dielectric-dependent range-separated hybrid r2SCAN run on H_int inside the layer in free-standing GaS monolayer finished: charge state with the lowest formation energy at midgap E_F = 1 e, most positive thermodynamically stable charge = 1 e, most negative stable charge state = -1 e
r2SCAN meta-GGA run on zirconium disilicide (ZrSi₂) [Cmcm, no. 63], freestanding 1.32-nm-diameter nanowire oriented along the [001] direction, 30 atoms per unit cell, composition Zr₁₀Si₂₀ (remark: this method missed its lab check on elements' work functions) finished: work function = 3.68 eV
CCSD(T)//ωB97X-D3(BJ) run on the gas-phase dissociative ionization e⁻ + BMe3(NMe3) → BMe2(NMe3)⁺ + CH3 + 2 e⁻ (remark: not checked against measurements) finished: minimum energy thermochemically required for the reaction at 0 K = 8.27 eV
DFT (PBEsol) run on amorphous SiO₂ surface with 4.1 OH groups per nm², band of the N-C stretch of CH3 bonded to N (mixed with the C-C stretch of CH3 bonded to C; one mode per cell) at the reacting site after the step (O)2Hf(NEtMe)2* + H2O → (O)2Hf(NEtMe)(OH)* + HNEtMe (earlier: Hf(NEtMe)4 binds at O-H and loses NEtMe as HNEtMe, then the grafted group loses NEtMe as HNEtMe to another O-H), simulation cell of 1.5 nm² (remark: such values missed their lab check in r2SCAN+rVV10; one small patch, and a learned potential made the glass; the product may have lower forms) finished: ν̃_harm = 989 cm-1
r2SCAN meta-GGA run on H diffusion along the (21-31) twin boundary in hcp Ru (remark: this method missed its lab check) finished: segregation energy relative to the most stable site in bulk Ru (negative = favourable) = -0.42 eV
DFT (PBEsol) run on Ni at the Σ9 (221)[1-10] symmetric tilt grain boundary in bcc Mo, one solute atom per 0.89 nm² (remark: only its sign in r2SCAN was checked against measurements) finished: solute-induced change in the work of separation per solute atom in the Rice-Wang model, lowest-energy site on either fracture surface (negative = embrittling) = 0.43 eV
LAK ΔSCF on r2SCAN geometries run on amorphous In-Zn-O with In:Zn = 1:1, nearest metal to an H on metal at an O vacancy holding one H (charge -1; with two electrons trapped on metals) (remark: not checked against measurements; a learned potential made the glass; without the cell's charged background, about 0.2 eV higher per unit of positive charge; most sites may ionize in a larger cell; some sites aren't minima in HSE06; most sites are probably less stable than at charge +1) finished: In 3d XPS binding-energy shift from the element's average in the defect-free film (mean over 5 In-occupied sites) = 0.01 eV, lowest In 3d binding energy shift among 5 In sites with respect to the In average in the defect-free film = -0.29 eV, ΔBE(In 3d) relative to the In mean in the defect-free film (max of 5 In sites) = 0.51 eV, Zn 2p XPS binding-energy shift from the element's average in the defect-free film (mean over 12 Zn-occupied sites) = 0.14 eV, lowest Zn 2p binding energy shift among 12 Zn sites with respect to the Zn average in the defect-free film = -0.44 eV, ΔBE(Zn 2p) relative to the Zn mean in the defect-free film (max of 12 Zn sites) = 0.61 eV
DD-r2SCAN run on hexagonal lanthana [P-3m1, no. 164], Fe_{La}, M_tot = 7 μ_B at q = +2, M_tot = 6 μ_B at q = +1 (remark: such values missed their lab check) finished: Franck–Condon relaxation energy in charge state +2 after a vertical transition from charge state +1 = 1.08 eV, Franck–Condon relaxation energy in charge state +1 after a vertical transition from charge state +2 = 1.33 eV
PBEsol on r2SCAN+rVV10 geometries run on Gd-doped anatase TiO₂ with 1 Gd on the Ti sublattice and 1 H at interstitial sites per 16 f.u., most stable configuration found, fully relaxed, Pm symmetry, ideal anatase axes, a ≤ b (remark: not checked against measurements) finished: average a-axis dynamical effective charge of oxygen = -3.07 e, site-averaged b-axis Born effective charge of oxygen = -3.12 e, ⟨Z*_cc⟩ of O = -2.75 e, average a-axis dynamical effective charge of hydrogen = 0.48 e, site-averaged b-axis Born effective charge of hydrogen = 0.63 e, ⟨Z*_cc⟩ of H = 0.39 e
r2SCAN ΔSCF on r2SCAN+rVV10 geometries run on hydroxylated wurtzite ZnO(0001), with 5.6 bridging OH per nm², surface O atom (bonded to H and Zn, and to Si of the adsorbate; donating an H bond to O; 0.7 Å above the adsorbate-free surface's top heavy atom) beside intact adsorbed SiH2Cl2, coverage 0.92 per nm² (remark: its lab check passed, but had no case like this; the slab has an unscreened polarization field; at best metastable, as a reacted form is lower; a bond of the surface opens) finished: final-state contribution to the O 1s core-level shift relative to the substrate peak = 1.19 eV
LAK with a full core hole on r2SCAN geometries run on amorphous Ga-Zn oxide (Ga:Zn = 1:2), O atom (of a hydroxyl; neighbours Ga at 1.88 Å (which has 4 O), Zn at 1.98 Å (4 O); H at 1.037 Å; 1.04 Å from the defect) at interstitial H (charge +1; as a hydroxyl; nearest metals Ga at 2.3 Å, Zn at 2.4 Å, Ga at 2.4 Å, Ga at 2.6 Å and Zn at 2.7 Å) (remark: such values missed their lab check; a learned potential made the glass) finished: ΔE_onset (O K-edge XAS, relative to the same atom without the defect) = 1.77 eV, change in oxygen K-edge X-ray absorption centroid energy from that of the same atom without the defect = 0.97 eV
r2SCAN on HSE06 geometries run on aluminum nitride (AlN), Pt_{Al}, charge -1, spin 1, about Cs symmetry, nucleus: N with 3 Al at 1.82 to 1.85 Å and 1 Pt at 2.17 Å, 2.17 Å from the atom with the most spin, mean of 2 alike (remark: in a test radical the isotropic part was over 25% off the all-electron value) finished: ¹⁴N Fermi contact hyperfine constant = 11.3 MHz, ¹⁴N anisotropic hyperfine constant b (A∥ = a + 2b) = 4.07 MHz